| compound | system | functional | remark | result |
|---|---|---|---|---|
| hydroxylated α-Al2O3(0001) slab carrying 15.3 bridging OH groups per square nanometer of surface | O atom (in a molecule with no bond to the surface; bonded to H and C; donating an H bond to O) of intact adsorbed EtCOOH, adsorbed at an areal density of 0.73/nm² | r²SCAN+rVV10 | - | O–H bond length 1.05 Å; O–C bond length 1.31 Å; H-to-acceptor separation in the H bond donated to oxygen 1.46 Å; vertical offset Δz from the highest non-H atom of the pre-adsorption surface 2.4 Å |
| fluorinated rutile TiO2(110), with 5.2 terminal F and 5.2 bridging F per nm² | O atom (bonded to H and C, and to Ti of the surface; donating an H bond to F) of intact adsorbed MeOH, coverage 0.87 per nm² | r²SCAN+rVV10 | one of several forms of this termination; the surface is metastable, as it has a lower form | O–H bond length 0.98 Å; O–C bond length 1.44 Å; d(O–Ti_surf) 2.18 Å; H-to-acceptor separation in the H bond donated to fluorine 1.71 Å; vertical offset Δz from the highest non-H atom of the pre-adsorption surface 0.5 Å |
| β-Si3N4(0001) with 6.0 Si-H and 6.0 NH per nm² | O atom (in OH; bonded to H, and to Si of the surface; donating an H bond to N) of reacted O3 (split into OH (with H from the slab, on Si), O (on Si) and O (on N)), adsorbed at an areal density of 0.67/nm² | r²SCAN+rVV10 | other products may be lower | O–H bond length 0.97 Å; d(O–Si_surf) 1.62 Å; H-to-acceptor separation in the H bond donated to nitrogen 1.92 Å; vertical offset Δz from the highest non-H atom of the pre-adsorption surface 1.2 Å |
| hydroxylated monoclinic ZrO2(-111), with 4.5 bridging OH per nm² | surface O atom (bonded to H and Zr, and to Zr of the adsorbate; 0.2 Å above the adsorbate-free surface's top heavy atom) beside intact adsorbed Zr(NMe2)4, coverage 0.75 per nm² | r²SCAN+rVV10 | a bond of the surface opens | O–H bond length 0.96 Å; O–Zr bond length 2.17 Å; O(surface)-Zr(adsorbate) bond distance 2.19 Å |
| hydroxylated wurtzite ZnO(0001) (5.6 bridging OH/nm²) | surface O atom (bonded to H and Zn; accepting 2 H bonds from O; 0.6 Å above the adsorbate-free surface's top heavy atom) beside intact adsorbed HCOOH, adsorbed at an areal density of 0.92/nm² | r²SCAN+rVV10 | the slab has an unscreened polarization field; at best metastable, as a reacted form is lower; a bond of the surface opens | O–H bond length 0.96 Å; O–Zn bond length 1.97 Å; smallest hydrogen–acceptor separation in hydrogen bonds donated to this atom by oxygen 1.67 Å |
| α-cristobalite SiO2(101) surface with 4.9 single silanol groups per nm² | surface O atom (bonded to H and Si, and to Al of the adsorbate; donating an H bond to O; level with the adsorbate-free surface's top heavy atom) beside intact adsorbed Al(iPr)3, adsorbed at an areal density of 0.61/nm² | r²SCAN+rVV10 | - | O–H bond length 0.97 Å; O–Si bond length 1.67 Å; O(surface)-Al(adsorbate) bond distance 2.00 Å; H-to-acceptor separation in the H bond donated to oxygen 2.22 Å |
| Ge(100)-(2×1), with one OH and one H on each dimer, and every OH on the same side of the row | surface O atom (bonded to H and Ge, and to Zr of the adsorbate; 0.1 Å above the adsorbate-free surface's top heavy atom) beside reacted ZrCl4 (split into Cl3HOZr (with OH from the slab, on O) and Cl (on Ge)), coverage 0.78 per nm² | r²SCAN+rVV10 | other products may be lower | O–H bond length 0.97 Å; O–Ge bond length 1.87 Å; O(surface)-Zr(adsorbate) bond distance 2.27 Å |
| (OH + H)/Si(100)-(2×1) (one pair per dimer, all OH on one side of the row) | surface O atom (bonded to H and Si, and to Si of the adsorbate; donating an H bond to O; level with the adsorbate-free surface's top heavy atom) beside intact adsorbed SiF2, adsorbed at an areal density of 0.85/nm² | r²SCAN+rVV10 | the surface is metastable, as it has a lower form; at best metastable, as a reacted form is lower | O–H bond length 0.98 Å; O–Si bond length 1.76 Å; O(surface)-Si(adsorbate) bond distance 1.92 Å; H-to-acceptor separation in the H bond donated to oxygen 1.97 Å |
| Si0.5Ge0.5(100) with OH and H coadsorbed at the Si and Ge sites, respectively, of every dimer, on alternate sides of the row | O atom (in C5H2F6O2; bonded to H and C; donating an H bond to O) of reacted hexafluoroacetylacetone (enol) (inserted into a surface Ge-Si bond), adsorbed at an areal density of 0.82/nm² | r²SCAN+rVV10 | one random arrangement of the alloy; other products may be lower | O–H bond length 0.97 Å; O–C bond length 1.34 Å; H-to-acceptor separation in the H bond donated to oxygen 1.86 Å; vertical offset Δz from the highest non-H atom of the pre-adsorption surface 1.8 Å |
| hydroxylated hexagonal La2O3(0001), with 10.0 OH per nm² | surface O atom (bonded to H and 2 La; 0.1 Å above the adsorbate-free surface's top heavy atom) beside reacted HCOOH (split into CHO2 (on La) and H (on O)), coverage 0.83 per nm² | r²SCAN+rVV10 | one of several forms of this termination; the surface is metastable, as it has a lower form; other products may be lower | O–H bond length 0.96 Å; shortest O-La bond distance 2.41 Å; longest O–La bond 2.46 Å |
| hydroxylated monoclinic HfO2(-111), with 2.3 terminal OH, 2.3 bridging OH and 2.3 H2O per nm² | surface O atom (bonded to H and Hf, and to Si of the adsorbate; accepting an H bond from O, donating an H bond to Cl; 0.1 Å above the adsorbate-free surface's top heavy atom) beside reacted Si2Cl6 (split into Cl4Si2 (on O) and 2 × Cl (on Hf)), coverage 0.76 per nm² | r²SCAN+rVV10 | other products may be lower | O–H bond length 0.98 Å; O–Hf bond length 2.35 Å; O(surface)-Si(adsorbate) bond distance 1.74 Å; H···A hydrogen-bond length (accepted from O) 1.89 Å; H-to-acceptor separation in the H bond donated to chlorine 2.48 Å |